DFT results

compound  space group  theory  result
La₄SiTe₂Se  P2/m  r2SCAN+rVV10  per-atom electron population of the occupied Te(5s) states 1.6; Te 5s-band center vs. EF (occupied states) -11.87 eV; per-atom electron population of the occupied Te(5p) states 4.4; Te 5p-band center vs. EF (occupied states) -3.57 eV; per-atom electron population of the occupied Se(4p) states 4.5; Se 4p-band center vs. EF (occupied states) -4.25 eV
Fr₂NiF₅ (francium nickel fluoride)  P4/mmm  r2SCAN+U  per-atom electron population of the occupied Ni(3d) states 7.9; occupied Ni 3d band centre relative to the VBM -2.76 eV; per-atom electron population of the occupied F(2p) states 5.7; occupied F 2p band centre relative to the VBM -2.03 eV
Y-Hg-In compound YHgIn₂  P4/mmm  DFT-r2SCAN  per-atom electron population of the occupied In(5p) states 2.2; In 5p-band center vs. EF (occupied states) -2.94 eV
Sc-Ir-Pd-Al compound ScIrPdAl  F4̄3m  DFT-r2SCAN  per-atom electron population of the occupied Al(3p) states 2.3; Al 3p-band center vs. EF (occupied states) -3.80 eV
ScTaFe2  P4/mmm  DFT-r2SCAN  per-atom electron population of the occupied Sc(3d) states 2.0; Sc 3d-band center vs. EF (occupied states) -1.82 eV; per-atom electron population of the occupied Ta(5d) states 4.1; Ta 5d-band center vs. EF (occupied states) -2.81 eV; per-atom electron population of the occupied Fe(3d) states 7.0; Fe 3d-band center vs. EF (occupied states) -1.67 eV
Y2Pd4AlGe3  P-4m2  DFT-r2SCAN  per-atom electron population of the occupied Ge(4s) states 1.4; Ge 4s-band center vs. EF (occupied states) -9.25 eV; per-atom electron population of the occupied Ge(4p) states 3.0; Ge 4p-band center vs. EF (occupied states) -3.41 eV
Nb-Co-Rh compound Nb₂CoRh  P4/mmm  DFT-r2SCAN  per-atom electron population of the occupied Nb(4d) states 4.3; Nb 4d-band center vs. EF (occupied states) -2.46 eV; per-atom electron population of the occupied Co(3d) states 7.7; Co 3d-band center vs. EF (occupied states) -2.51 eV; per-atom electron population of the occupied Rh(4d) states 8.2; Rh 4d-band center vs. EF (occupied states) -2.97 eV
Sc-Ag-Zn compound ScAg₈Zn₄  I4/mmm  DFT-r2SCAN  per-atom electron population of the occupied Sc(3d) states 1.8; Sc 3d-band center vs. EF (occupied states) -1.61 eV; per-atom electron population of the occupied Ag(4d) states 9.9; Ag 4d-band center vs. EF (occupied states) -5.11 eV; per-atom electron population of the occupied Zn(3d) states 10; Zn 3d-band center vs. EF (occupied states) -7.72 eV
Sc-Pd-Cu compound Sc₄Pd₂Cu  R3̄m  DFT-r2SCAN  per-atom electron population of the occupied Sc(3d) states 1.8; Sc 3d-band center vs. EF (occupied states) -1.92 eV; per-atom electron population of the occupied Pd(4d) states 9.2; Pd 4d-band center vs. EF (occupied states) -3.94 eV; per-atom electron population of the occupied Cu(3d) states 9.7; Cu 3d-band center vs. EF (occupied states) -3.29 eV
BaBi(CO₃)₂  C2/c  DFT-r2SCAN  per-atom electron population of the occupied Ba(5p) states 6.0; Ba 5p-band center vs. EF (occupied states) -12.82 eV; per-atom electron population of the occupied Bi(6s) states 1.9; Bi 6s-band center vs. EF (occupied states) -10.80 eV; per-atom electron population of the occupied Bi(6p) states 1.8; Bi 6p-band center vs. EF (occupied states) -3.64 eV
Ra₂Eu(BO₃)₂  C2/m  DFT-r2SCAN  per-atom electron population of the occupied Eu(5d) states 0.9; Eu 5d-band center vs. EF (occupied states) -6.76 eV; per-atom electron population of the occupied Eu(4f) states 6.9; Eu 4f-band center vs. EF (occupied states) -0.14 eV; per-atom electron population of the occupied B(2p) states 1.0; B 2p-band center vs. EF (occupied states) -7.92 eV
C₈H₆N₂O  P2₁/c  r2SCAN+rVV10  per-atom electron population of the occupied C(2p) states 2.7; occupied C 2p band centre relative to the VBM -4.88 eV; per-atom electron population of the occupied H(1s) states 0.7; occupied H 1s band centre relative to the VBM -6.00 eV; per-atom electron population of the occupied O(2p) states 4.7; occupied O 2p band centre relative to the VBM -2.91 eV
La₂MnCrO₆ (lanthanum manganese chromium oxide)  P1̄  r2SCAN+U  per-atom electron population of the occupied Cr(3d) states 4.1; occupied Cr 3d band centre relative to the VBM -2.52 eV; per-atom electron population of the occupied O(2p) states 4.9; occupied O 2p band centre relative to the VBM -3.42 eV
La-Rh-Ir compound La₆Rh₂Ir  P2₁/c  DFT-r2SCAN  per-atom electron population of the occupied La(5d) states 2.1; La 5d-band center vs. EF (occupied states) -1.86 eV; per-atom electron population of the occupied La(4f) states 0.2; La 4f-band center vs. EF (occupied states) -2.08 eV; per-atom electron population of the occupied Rh(4d) states 8.3; Rh 4d-band center vs. EF (occupied states) -2.52 eV
Zr2InBi2  P4/mbm  r2SCAN+rVV10  per-atom electron population of the occupied Zr(4d) states 3.2; Zr 4d-band center vs. EF (occupied states) -1.90 eV; per-atom electron population of the occupied In(5s) states 1.4; In 5s-band center vs. EF (occupied states) -5.36 eV; per-atom electron population of the occupied In(5p) states 1.9; per-atom electron population of the occupied Bi(6s) states 1.6
Ni₂₁Zn₂B₂₀ (nickel zinc boride)  I4/mmm  DFT-r2SCAN  per-atom electron population of the occupied Ni(3d) states 8.8; Ni 3d-band center vs. EF (occupied states) -2.46 eV; per-atom electron population of the occupied Zn(3d) states 10; Zn 3d-band center vs. EF (occupied states) -7.59 eV; per-atom electron population of the occupied B(2p) states 2.8; B 2p-band center vs. EF (occupied states) -6.05 eV
double perovskite Pb₂MgTeO₆  R3̄  DFT-r2SCAN  per-atom electron population of the occupied Te(5p) states 1.2; occupied Te 5p band centre relative to the VBM -5.54 eV; per-atom electron population of the occupied O(2p) states 5.1; occupied O 2p band centre relative to the VBM -2.43 eV
KHg₂GaBr₄ (potassium mercury gallium bromide)  Fddd  r2SCAN+rVV10  per-atom electron population of the occupied K(3p) states 6.0; occupied K 3p band centre relative to the VBM -12.97 eV; per-atom electron population of the occupied Hg(5d) states 10; occupied Hg 5d band centre relative to the VBM -4.38 eV; per-atom electron population of the occupied Ga(4s) states 0.9; occupied Ga 4s band centre relative to the VBM -7.73 eV
BaCa2MgRh  P4/mmm  DFT-r2SCAN  per-atom electron population of the occupied Ba(5p) states 6.0; Ba 5p-band center vs. EF (occupied states) -14.60 eV; per-atom electron population of the occupied Rh(4d) states 9.1; Rh 4d-band center vs. EF (occupied states) -1.89 eV
Mg2Pd3Pt3  Pmmm  DFT-r2SCAN  per-atom electron population of the occupied Pd(4d) states 9.4; Pd 4d-band center vs. EF (occupied states) -2.85 eV; per-atom electron population of the occupied Pt(5d) states 9.2; Pt 5d-band center vs. EF (occupied states) -3.03 eV
silver hexacyanocobaltate (Ag₃Co(CN)₆)  P3̄1m  DFT-r2SCAN  per-atom electron population of the occupied Ag(4d) states 9.7; occupied Ag 4d band centre relative to the VBM -2.24 eV; per-atom electron population of the occupied Co(3d) states 7.6; occupied Co 3d band centre relative to the VBM -2.60 eV; per-atom electron population of the occupied C(2p) states 2.4; occupied C 2p band centre relative to the VBM -3.75 eV
NaLaBe₂H₈ (sodium lanthanum beryllium hydride)  P3̄  DFT-r2SCAN  per-atom electron population of the occupied La(5d) states 1.6; occupied La 5d band centre relative to the VBM -1.86 eV; per-atom electron population of the occupied La(4f) states 0.2; occupied La 4f band centre relative to the VBM -0.51 eV; per-atom electron population of the occupied H(1s) states 1.1; occupied H 1s band centre relative to the VBM -1.64 eV
C₂₈H₂₈CdCl₂N₈  P1̄  r2SCAN+rVV10  per-atom electron population of the occupied H(1s) states 0.7; occupied H 1s band centre relative to the VBM -5.81 eV; per-atom electron population of the occupied Cl(3p) states 5.7; occupied Cl 3p band centre relative to the VBM -0.64 eV
TaNiSe₂ (tantalum nickel selenide)  P2₁/c  r2SCAN+rVV10  per-atom electron population of the occupied Ni(3d) states 8.8; Ni 3d-band center vs. EF (occupied states) -2.34 eV; per-atom electron population of the occupied Ta(5d) states 4.0; Ta 5d-band center vs. EF (occupied states) -3.46 eV; per-atom electron population of the occupied Se(4p) states 4.4; Se 4p-band center vs. EF (occupied states) -4.32 eV